| crystal | space group | case | method | remark | electron effective mass [m_e] |
|---|---|---|---|---|---|
| NaPbCoH6 | F-43m | - | r2SCAN meta-GGA | - | 0.60 |
| CsBrCl2 | P63/mmc | ε_biax = +3% in the (0001) plane | DFT-LDA | - | 1.51 |
| Ba2Cl3Br | P-3m1 | - | r2SCAN meta-GGA | - | 0.46 |
| C3Br6 | P-1 | - | SOGGA | - | 1.64 |
| C6H8P2 | P21/c | - | r²SCAN+D3(BJ) | doubtful: the cell isn't fully relaxed | 0.48 |
| C4H9Cl2F3O3PSSb | P21/c | - | HSE06+D3(BJ) | doubtful: the cell isn't fully relaxed | 2.55 |
| In2Si2O7 | Fd-3m | +2% (001) biaxial strain, out-of-plane dimension fixed | DFT (PBEsol) | - | 0.25 |
| Zr3Pt4P4 | I-42m | - | HISS | - | 0.52 |
| chalcopyrite AgGaS2 | I-42d | - | DFT (PBEsol) | - | 0.13 |
| Si3Ge5O16 | P1 | - | r2SCAN meta-GGA | - | 0.45 |
| Al4As3Sb | R3m | - | N12 | - | 0.33 |
| CdZnGeSe4 | I-4 | -4.5% biaxial strain in the (001) plane | DFT (PBEsol) | - | 0.11 |
| TlCaSbCl6 | P312 | in the CsCaSbCl6 lattice | DFT (PBEsol) | - | 1.34 |
| GaAl4Sb5 | I-4m2 | - | DFT (PBEsol) | - | 0.11 |
| HgPbZn8Se6Te4 | C2 | - | r2SCAN meta-GGA | - | 0.19 |
| Hf2ZrTiO8 | P-42m | - | DFT (PBEsol) | doubtful | 1.93 |
| Sr2Ca4SeTe5 | C2/m | under uniaxial strain of +1% in the [010] direction | r2SCAN meta-GGA | doubtful | 0.37 |
| Li2ZnBr2I2 | P1 | - | HSE06 hybrid DFT | - | 0.39 |
| Cs2CdGeTe4 | I-42m | - | SCAN | - | 0.45 |
| CsGeSbI6 | P312 | - | TASK | doubtful | 3.31 |
| ilmenite-type LiNbO3 | R-3 | under uniaxial strain of +0.75% in the [1-100] direction | vdW-DF-cx | doubtful | 2.16 |
| BaPbZr2O6 | Amm2 | - | PBEsol+U | doubtful | 0.67 |
| thortveitite (Sc2Si2O7) | - | P = 7.5 GPa | HLE17 | - | 2.80 |
| AgHgSI | Pmma | ε_biax = +2.4% in the (001) plane | WC | - | 0.23 |